Simulation summary

formula; theory; shortest adsorbate-to-substrate N–Rh bond distance [Å]; longest C-H bond length in the adsorbate [Å]; intra-adsorbate C–N bond length [Å]
N(CH3)2 adsorbed on Rh(111); rev-vdW-DF2; 2.10; 1.11; 1.47